Computed values

1. Pb2F2ClBr [P4mm]: r2SCAN volume per atom 21.5 Å3/atom